{"formula": "reaction Ru(EtCp)(dmpd)* → Ru(cyclo[C(CHCH3)CHCHCHCH])(dmpd)* + H* on Ru(0001) precovered with 5.0 H per nm²", "case": "1.59 nm² cell, dmpd: 2,4-dimethylpentadienyl", "xc": "RPBE//rev-vdW-DF2", "remark": "the search may have missed a lower arrangement of the layer; any barrier to entering the layer is left out", "transition-state energy referenced to the vapour-phase reactant [eV]": 1.29}
{"formula": "Si(100)-(2×1), with one Cl on each dimer atom", "case": "etch step (*Ge)SiCl3 + Cl(g) → *Ge• + SiCl4(g) (Cl• breaking the last Si-Ge back bond, from the Si side; once the site has reacted with 2 Cl2; Ge in place of three of the site's Si neighbours), 1.18 nm² cell", "xc": "HSE06-D3(BJ)//r²SCAN+rVV10 with a ωB97M-V cluster correction", "remark": "r2SCAN+rVV10 missed its lab check on barriers; a lower path may exist; includes the strain of a crowded layer; other bonds change too; semilocal DFT tends to lower or remove radicals' barriers", "backward barrier from the adsorbed product state [eV]": 5.23}